DFT results

Crystal; Symmetry; Method; Reflectivity at 450 nm [%]; Reflectivity at 550 nm [%]; Reflectivity at 633 nm [%]; Reflectivity at 650 nm [%]
Y8GaTe4S3; R-3m, #166; r²SCAN+rVV10; 30; 30; 40; 43